## HfNbMnCo (space group F-43m, cubic)
r2SCAN results
small-sphere absorption in water over the 400–700 nm range: 8.8 μm²/μm³
small-sphere absorption in water over the 700–1350 nm range: 3.9 μm²/μm³

## Zr<sub>3</sub>IBr<sub>7</sub> (space group P3m1, trigonal)
r2SCAN+rVV10 results
pressure coefficient of the band gap dE_g/dP: -93.1 meV/GPa
theoretical slope of E<sub>g</sub> versus the natural logarithm of volume: 1.48 eV
theoretical rate of change of the minimum vertical gap with the natural logarithm of volume: 0.49 eV
d ln M/d ln V: 0.06
bulk modulus B: 15.9 GPa

## LiCaAlF6 (space group P-31c)
r2SCAN results
avg. Bader vol. (Li): 2.8 Å³
avg. Bader vol. (Ca): 11.9 Å³
avg. Bader vol. (Al): 3.0 Å³
avg. Bader vol. (F): 14.4 Å³

## K3Mn2F7 (space group I4/mmm)
r2SCAN+U results
K<sub>0</sub>: 55 GPa

## Ca<sub>2</sub>Pd<sub>4</sub>As<sub>3</sub> (space group I-4m2, tetragonal)
r2SCAN results
energy width ΔE of the hyperbolic window: 0.03 eV
mean ε2 over 800–2500 nm (interband only, no Drude term): 23

## C13H32Br2N2O2 (space group P1)
r2SCAN+rVV10 results
shortest H–O distance: 0.97 Å
shortest C–H distance: 1.09 Å
shortest C–N distance: 1.49 Å
shortest H–Br distance: 2.27 Å

## LaYAl<sub>3</sub> (space group Cmcm, orthorhombic)
r2SCAN results
optical reflectivity R at 450 nm: 49 %
optical reflectivity R at 550 nm: 46 %
optical reflectivity R at 633 nm: 46 %
optical reflectivity R at 650 nm: 47 %

## La<sub>3</sub>CuO<sub>6</sub> (space group P2/m, monoclinic)
r2SCAN results
effective hole mass parallel to b: 1.6 m_e
m<sub>h</sub> at 29° to [100]: 2.5 m_e
hole effective mass at 29 degrees from the direction perpendicular to the ab plane: 5.8 m_e